Computed values

Compound  Space group  Functional  Remark  Formation enthalpy [eV per atom]
rhombohedral SrCaSTe  No. 160  MACE-MPA-0 (machine-learned potential)  -  -1.89
trigonal WSnS4  No. 164  PBE+D3(BJ)  -  -0.50
AuCuSn2  Pnnm  DFT-PBE  -  -0.11
Sn3MgO4  R3m  rev-vdW-DF2  -  -1.59
rhombohedral Ge2Si3C5  No. 160  DFT-PBE  doubtful: it includes the strain energy of another functional's geometry  0.21
trigonal ZnNiTe2  No. 164  DFT-r2SCAN  doubtful: it includes the strain energy of another functional's geometry  -0.08
ThCr2Si2-type Co2TlS2  I4/mmm  DFT-PBE  -  -0.35
tetragonal Sn2STe  No. 123  rSCAN  -  -0.24
tetragonal InLiO  No. 123  DFT-r2SCAN  -  -1.26
MnCoF2Cl2  Cmmm  DFT-PBEsol  -  -1.44
monoclinic Mg4HfTiO8  No. 12  MACE-MPA-0 (machine-learned potential)  -  -3.09
tetragonal BaTe3  No. 113  PET-OMat-S (machine-learned potential)  -  -0.89
tetragonal Fe4Pt  No. 139  DFT (LDA)  doubtful: it includes the strain energy of another functional's geometry  0.01
trigonal Ni2CuInSb  No. 156  DFT-PBE  doubtful: it includes the strain energy of another functional's geometry  -0.08
monoclinic Hg5Zn3S4Se4  No. 8  DFT-PBEsol  -  -0.35
tetragonal Ca2Pb3Ge3  No. 115  DFT-PBEsol  -  -0.27
orthorhombic Ni5AuZn6  No. 47  PW91  doubtful: it includes the strain energy of another functional's geometry  -0.26
orthorhombic NaCuGaS3  No. 44  MACE-MPA-0 (machine-learned potential)  -  -0.34
rhombohedral Ge2GaSbTe5  No. 160  PET-OMAD-S (machine-learned potential)  doubtful: it includes the strain energy of another functional's geometry  -0.12
Sr2SnPbO6  P4/mmm  DFT-PBE  -  -1.87
CsInSeTe  Pmm2  PET-MAD-S 1.6 (machine-learned potential)  -  -0.86
trigonal Si2TiO6  No. 164  SevenNet-0 (machine-learned potential)  -  -2.07
SrBi2TiO6  P4/mmm  DFT-PBEsol  -  -1.14
trigonal SnZnO2  No. 156  DFT-PBEsol  -  -1.17